Calculated properties

formula & symmetry & theory & result \\
\hline
manganese molybdate & Cmcm, #63 & r²SCAN+U & quadrupole coupling size (Mo) 1.73 MHz; highest NQR line (Mo) 0.496 MHz \\
Ca2Cu2Al & Immm & r²SCAN & quadrupole coupling size (Cu) 28.6 MHz; highest NQR line (Cu) 14.5 MHz; field gradient Vzz (Al) 1.30 ×10²¹ V/m²; field gradient's asymmetry (Al) 0.18; quadrupole coupling size (Al) 4.60 MHz; highest NQR line (Al) 1.37 MHz \\
Zn3IrSc3Ge2 & P-62m, #189 & r²SCAN & quadrupole coupling size (Zn) 11.2 MHz; highest NQR line (Zn) 3.08 MHz; field gradient Vzz (Ge) -6.85 ×10²¹ V/m²; field gradient's asymmetry (Ge) 0.00; quadrupole coupling size (Ge) 32.5 MHz; highest NQR line (Ge) 5.41 MHz \\
CoMgP & Pnma, #62 & r²SCAN & quadrupole coupling size (Co) 52.9 MHz; highest NQR line (Co) 10.7 MHz; field gradient Vzz (P) 2.18 ×10²¹ V/m²; field gradient's asymmetry (P) 0.46 \\